Calculated properties

Formula & Space group & System & Functional & Remark & Result \\
\hline
metallic rhodium & Fm$\bar{3}$m, #225 & free-standing 0.66 nm thick (111) film, 3 atomic layers thick, top surface covered by an ordered chlorine overlayer at 8 atoms nm⁻² & PBEsol on rescaled r2SCAN geometries & - & Fermi-level DOS normalized per conductor atom 1.47 states/(eV atom) \\
bare Cu(111) surface & - & (cyclopentadienyl)tris(dimethylamido)hafnium adsorbed on a full inhibitor layer of pyrrole (bound by pyrrole → C4H4N* + ½ H2; 4.0 per nm²), 1.48 nm² supercell & r2SCAN+rVV10 & not checked against measurements & molecular adsorption energy (negative if bound) -0.92 eV \\
gas-phase dissociative electron attachment e⁻ + GaEtCl2 → GaEtCl + Cl⁻ & - & - & CCSD(T)//ωB97X-D3(BJ) & not checked against measurements & thermochemical threshold E$_{th}$(0 K) 0.87 eV \\
Ni$_{3}$AuSi$_{6}$ & R$\bar{3}$m, #166 & after r2SCAN structural relaxation & HSE06 + Boltzmann transport with a constant mean free path & not checked against measurements & [ρ(B) − ρ(0)]/ρ(0) (orbital, B ⊥ J, mean of three axes, Bλ = 100 T nm) 1.2 %; [ρ(B) − ρ(0)]/ρ(0) (orbital, B ⊥ J, mean of three axes, Bλ = 1000 T nm) 47 %; orbital Δρ/ρ (B ∥ I, three-axis average, Bℓ = 100 T nm) 1.0 %; orbital Δρ/ρ (B ∥ I, three-axis average, Bℓ = 1000 T nm) 33 % \\
aqueous wet-etch step in which two HF together break the Si-O bond of the SiO$_{2}$ model Si(OSiH$_{3}$)$_{2}$(OH)-OSiH$_{3}$ & - & 3 additional explicit water molecules, 1 M preassociated etchant, associative pathway & PBE0-D3(BJ)/SMD//B3LYP-D4 & this method missed its lab check; in ωB97M-V/SMD it lies below a neighboring minimum, so is no barrier from that side & TS2 free energy referenced to the free reactants (H-transfer step, T = 25 °C) 52.1 kJ mol⁻¹; ΔG(TS3, Si–O cleavage) vs. separated reactants at 25 °C 52.8 kJ mol⁻¹ \\
Ga_Al defect 5.5 Å beneath the Al-terminated (110) surface of γ-TiAl & - & planes indexed using the cell with four atoms & BEEF-vdW on rescaled rev-vdW-DF2 geometries & the same calculation in rev-vdW-DF2 missed its lab check on pure metals & substitution energy of Ga for Al (Ga referenced to gas-phase GaH$_{3}$ minus 3/2 H$_{2}$, Al to solid Al) -1.43 eV \\
Si(111), with one H on each top Si atom & - & etch step (*Si)GeHCl2 + HF(g) + H2O(g) → *SiH + GeHCl2F(g) + H2O(g) (HF breaking the last Ge-Si back bond, with H2O as the proton's relay), 1.15 nm² cell & HSE06-D3(BJ)//r2SCAN+rVV10 & not checked against measurements & combined adsorption energy E$_{ads}$ of both molecules in the pre-reaction complex (negative if favourable) -0.79 eV; overall reaction energy (isolated reactants to isolated products) 0.36 eV; adsorbed product complex energy with respect to the isolated reactants -0.22 eV; ΔE$_{des}$ for removal of both gas-phase products 0.57 eV \\
an adatom of H on free-standing monolayer MoS2 (2H) under 4% biaxial tension & - & - & r2SCAN+rVV10 & depends on the cell's size; not checked against measurements & formation energy of the neutral defect relative to gas-phase H$_{2}$ 1.16 eV \\
Pd$_{3}$Bi & Pmma, #51 & crystal structure from r²SCAN, lattice constants ordered c < b < a & r2SCAN + SOC & - & ballistic conductance per unit area across the (111) plane 0.384 ×10¹⁵ S/m² \\
Σ = 59 (7$\bar{1}$3) symmetric tilt grain boundary about the [11$\bar{2}$] axis in fcc Ir & - & - & r²SCAN & - & r$_{max}$ of interstitial sites (site centre to nearest nucleus) 2.23 Å \\
La–Ge co-doped polar o-phase HfO$_{2}$ (Pca2_1) with La on 12.5% and Ge on 6.25% of cation sites, compensated by vacancies on 3.12% of O sites & - & unstressed, one Hf$_{26}$La$_{4}$Ge$_{2}$O$_{62}$ special quasi-random structure, single-domain, long axis labelled 1, positive 3 along the polarization relative to the fluorite parent phase & HSE & not checked against measurements; the polar phase is strongly distorted & elastic tensor component C$_{11}$ 202 GPa; elastic tensor component C$_{22}$ 349 GPa; elastic tensor component C$_{33}$ 317 GPa; elastic tensor component C$_{23}$ 129 GPa; elastic tensor component C$_{13}$ 54 GPa; elastic tensor component C$_{12}$ 103 GPa \\
bare RuAl (110) substrate & - & C atom (in C2H5Ga; bonded to 2 H, C and Ga) of reacted GaEt3 (split into C2H5Ga (on Al and Ru) and 2 × C2H5 (on Ru)), at a coverage of 1.00/nm² & PBEsol ΔSCF on r2SCAN+rVV10 geometries & not checked against measurements; other products may be lower & core-level C 1s binding-energy shift (relative to C bonded to 2 H, C and Ga in gaseous GaEt3, after adding the adsorbate-free surface's work function) -0.76 eV \\